DFT results

| formula | space group | system | method | formation energy [eV per atom] |
|---|---|---|---|---|
| beta-K$_{2}$AgF$_{4}$ | - | - | r²SCAN+rVV10 | -2.33 |
| As2 B1 K1 Pt4 | P4/mmm | nonmagnetic calculation | r²SCAN | -0.37 |